* La3 Sr1 (space group Pm-3m, no. 221): r2SCAN (remark: doubtful: it includes the strain energy of another functional's geometry) mixing energy relative to Sr and La in the Fm-3m structure 137.6 meV/atom